formula	system	method	remark	result
O_3≡Si• defect near the interface of SiO₂ on the polar faces of 4H-SiC	4.6 Å into the amorphous SiO2 from interface 1, the Si face, (0001), of 4H-SiC against SiO2, total charge 0, reaction: Si-Cl + H2O → Si-OH + HCl	HSE06 + transition-state theory with a kT/h prefactor	one path at one site in one model; the bonds that change differ from those named; an end point may not be fully relaxed; not checked against measurements	log10 of the zero-point-corrected forward rate per second (at 125 °C) -3.9; log10 of the zero-point-corrected forward rate per second (at 400 °C) 3.2
regular Hf–O bond near the interface between amorphous InGa₃Zn₂O₈ and amorphous HfO₂ on top of it	1.6 Å into the amorphous HfO2 from interface 2, total charge 0, reaction: Hf-O + H2 → Hf-H + H-O	HSE06 + transition-state theory with a kT/h prefactor	one path at one site in one model; not checked against measurements	log10 of the zero-point-corrected forward rate per second (at 125 °C) 2.6; log10 of the zero-point-corrected forward rate per second (at 400 °C) 7.0; log10 of the zero-point-corrected reverse rate per second (at 125 °C) 9.9; log10 of the zero-point-corrected reverse rate per second (at 400 °C) 11.3
SiO₂ on strained Si₀.₇₅Ge₀.₂₅(001), lattice-matched in-plane to Si	Si dangling bond (backed by two Si and one Ge, a centre of the Pb family) near the interface, 0.9 Å into the Si0.75Ge0.25 from interface 1, total charge -1, reaction: Si-H + H in a bond of the channel → bare Si + H2	HSE06 + transition-state theory with a kT/h prefactor	one path at one site in one model; the bonds that change differ from those named; this method missed its lab check	log10 of the zero-point-corrected forward rate per second (at 125 °C) 2.5; log10 of the zero-point-corrected forward rate per second (at 400 °C) 7.0
interfacial Ge dangling bond (Si₂Ge back-bonds) at SiO₂ on unstrained Si₀.₂₅Ge₀.₇₅(001)	1.4 Å into the Si0.25Ge0.75 from interface 1, total charge 0, reaction: Ge• + H2 → Ge-H + H	HISS + transition-state theory with a kT/h prefactor	one path at one site in one model; the released atom ends up bonded, not free; the same calculation in HSE06 missed its lab check	log10 of the zero-point-corrected forward rate per second (at 125 °C) -2.7; log10 of the zero-point-corrected forward rate per second (at 400 °C) 3.9; log10 of the zero-point-corrected reverse rate per second (at 125 °C) 0.6; log10 of the zero-point-corrected reverse rate per second (at 400 °C) 5.9